With DFT (r2SCAN), we obtain for Cu2 Ga1 La1 (space group #194) a product of resistivity and electron mean free path along the least favourable axis of 17.0 ×10⁻¹⁶ Ω m² and a degree of spin polarization of the current of 4 %.
Calculations on Hf1 Sn2 (space group #70) with DFT (r2SCAN) yield a product of resistivity and electron mean free path along the least favourable axis of 17.1 ×10⁻¹⁶ Ω m².
With DFT (r2SCAN), we obtain for Co5 Mn1 Zn2 (space group #139) a product of resistivity and electron mean free path along the least favourable axis of 36.0 ×10⁻¹⁶ Ω m².
With DFT (r2SCAN), we obtain for As4 Hf1 Sc2 Zr1 (space group #10) a product of resistivity and electron mean free path along the least favourable axis of 16.2 ×10⁻¹⁶ Ω m².